r2SCAN+rVV10 run on otherwise uncovered Si0.5Ge0.5(001)-2×1, commensurate with the silicon lattice at −2.0% strain, reaction Cl* + H* → HCl(g) (recombinative desorption) at neighbouring atoms of two dimers in one row (Ge-Cl and Ge-H), 2.36 nm² cell (remark: one random arrangement of the alloy) finished: ΔZPE of reaction (to separated products) = -0.06 eV
r2SCAN+rVV10 run on Si(100)-(2×1), with one Br on each dimer atom, etch step (*Si)2SiBr2 + Br(g) → (*Si)SiBr3 + *Si• (Br• breaking the Si-Si back bond; once the site has reacted with 1 Br2), 1.18 nm² cell (remark: includes the strain of a crowded layer; one ligand starts as a bridge to another atom; other bonds change too; without the halogen atom's spin-orbit coupling) finished: ZPE correction to the reaction energy (separated reactants → product) = 0.00 eV